Calculated properties

Crystal	Space group	Functional	Theoretical band gap [eV]
Rb2CaBr4	I4/mmm	HSE06 hybrid DFT	5.33